{"compound": "ordered Cs0.2K0.8H", "space_group": "C2/m", "system": "biaxial ε∥ = -1%, (001) plane", "method": "MACE-MPA-0 (machine-learned potential)", "volume per atom [Å^3/atom]": 24.0}
{"compound": "Ti4MoWAl6", "space_group": "C2/m", "method": "r2SCAN-L", "volume per atom [Å^3/atom]": 15.5}